Calculated properties

Crystal; Symmetry; Theory; Result
cubic perovskite SrSnO3; -; PBE; "lowest zone-centre optic mode frequency (negative when imaginary) 54.70 1/cm; relative permittivity εr (electronic contribution, averaged over directions) 4.423; polarization-averaged long-wavelength refractive index 2.103; double refraction (ne − no) 0.000"
Ga2Al3Sb4As; Imm2; MACE-MPA-0 (machine-learned potential); lowest zone-centre optic mode frequency (negative when imaginary) 49.57 1/cm
wurtzite BN; -; LDA; lowest zone-centre optic mode frequency (negative when imaginary) 474.8 1/cm
Y2CO; R-3m, rhombohedral; MACE-MPA-0 (machine-learned potential); lowest zone-centre optic mode frequency (negative when imaginary) 121.6 1/cm